DFT results

When TaSb2 (#12) is calculated with HSE06, intrinsic part, bands filled at 300 K, the intrinsic spin Hall conductivity calculated with HSE06 is -227 ħ/e S/cm and the HSE06 spin Hall conductivity with spin polarization parallel to the spin current is 412 ħ/e S/cm. When YPtAs (#194) is calculated with HSE06, intrinsic part, bands filled at 300 K, the intrinsic spin Hall conductivity calculated with HSE06 is 110 ħ/e S/cm and the HSE06 spin Hall conductivity with spin polarization parallel to the spin current is 13 ħ/e S/cm.